DFT results

## cubic BaF2, at 2.5 GPa
LAK results
remark: doubtful
hole effective mass (harmonic mean over directions): 3.535 mₑ

## A15 Nb3Sb
DFT (PBEsol) results
remark: doubtful
electronic DOS in a window of about ±0.2 eV centered on the Fermi energy: 0.484 states/eV per atom